Simulation summary

MACE-MPA-0 (machine-learned potential) run on CdHgSSe (P3m1, trigonal), biaxially strained by -1.6% in the (0001) plane finished: average volume per atom = 28 Å^3/atom
PBEsol run on Na2CdSnSe4 (I-4, tetragonal) finished: conduction-band effective mass = 0.21 m_0
PBEsol run on Co3GeSi (Cmcm, orthorhombic) finished: net magnetization = 0.2 μB per atom
SCAN0 run on MgIn2SnO6 (P-3m1, trigonal), at the lattice parameters of MgGa2SnO6 finished: calculated lowest direct bandgap = 3.348 eV, median optical transition energy = 11.46 eV
HSE06+D3(BJ) run on KSbCl4 (C2/m, monoclinic) finished: calculated bandgap = 2.5 eV
HSE06 run on CdS (R3m), at 1.5 GPa finished: calculated lowest direct bandgap = 2.211 eV, hole eff. mass (directional harmonic avg.) = 0.398 m_0 [measured: CdS (phase not stated) at ambient pressure: hole mass 0.8 m_e (weighted average); CdS (wurtzite, P63mc) at ambient pressure: band gap 2.45 eV]
WC run on Cs2La2SSe3 (P3m1) finished: calculated lowest direct bandgap = 2.359 eV
r²SCAN run on Ta3Ir3Ge2Si (P-62m, hexagonal) (remark: doubtful: the average over energy may be far from the value at the Fermi level itself, and can even change the other way) finished: density of states within about 0.2 eV of the Fermi energy = 0.783 states/eV per atom
PBEsol run on AgC2N3 (Pnma), -1.5% biaxial strain in the (001) plane (remark: doubtful) finished: conduction-band effective mass = 0.76 m_0
HSE06 run on Ni8Sb2P (C2/m, monoclinic), at the lattice parameters of Ni8As2P finished: calculated bandgap = 0.0 eV
PET-OMAD-S (machine-learned potential) run on MgAuSb (F-43m, cubic), biaxially strained by +2% in the (001) plane (remark: without LO-TO splitting) finished: highest phonon wavenumber at q = 0 (without LO–TO splitting) = 206 cm⁻¹
PBEsol run on Ca2IrGaO6 (C2/m), +1.5% biaxial strain in the (010) plane, other dimensions held finished: density of states within about 0.2 eV of the Fermi energy = 0.542 states/eV per atom, spin polarization ratio near the Fermi energy = -38.77 %, maximum atom-resolved spin moment = 0.915 μB, strain energy = 5.996 meV atom⁻¹, average in-plane stress (tensile positive) = 5.959 GPa
r²SCAN run on BaLuTe2H (P4/mmm, tetragonal) finished: θD from the mean sound velocity = 220.5 K
PBEsol run on inverse Heusler Fe2CoSi, biaxially strained by +3% in the (001) plane finished: atomic orbital magnetic moment (most magnetic element) = 0.034 μB, strain energy = 15.35 meV atom⁻¹, average in-plane stress (tensile positive) = 8.259 GPa
PET-MAD-S 1.6 (machine-learned potential) run on IrSbTe (P21/c, monoclinic) finished: average volume per atom = 23 Å^3/atom
HSE06+BSE run on K2FeFCl4 (P4/mmm, tetragonal) (remark: not the ground state) finished: binding energy of the first direct exciton = 2.080 eV, lowest optically allowed excitonic transition energy = 1.741 eV